Computed values

1. CaBe2Ge2 [P4/nmm], (100) surface, 5.9 Å film: LDA (remark: doubtful) DOS within ~0.2 eV of EF 0.458 states/eV per atom
2. YSc₃InN₅(110) [I4mm, tetragonal], thickness t = 9.2 Å: PBE ionisation energy 3.52 eV
3. MoAsF [R3m], sheet, 2 layers: PBE+D3(BJ) average distance from each atom to its closest neighbor 2.312 angstrom, vertical distance between the top and bottom atoms 9.253 angstrom, mean spacing of neighbouring layers 6.074 angstrom
4. Sn3SSe5, sheet: HSE06 (remark: doubtful) ionisation energy 6.53 eV
5. In₂Mn₂O₇ [Fd-3m, cubic]: PBEsol maximum spin magnetic moment on a single atom 2.761 μB
6. ordered Zr₀.₅Ti₀.₅C(010) [Pmmn, orthorhombic], thickness t = 6.8 Å: r2SCAN DOS within ~0.2 eV of EF 0.157 states/eV per atom
7. β-InSe [P63/mmc], sheet, 1 layer: PET-MAD-S 1.6+D3(BJ) (machine-learned potential) energy of cleavage 0.30 J/m²
8. GeSi₂O₆ [C2, monoclinic], neutral Li interstitial (Liᵢ), 36 atoms per supercell, pure elements as reference: SevenNet-l3i5 (machine-learned potential) defect formation enthalpy ΔHf -1.04 eV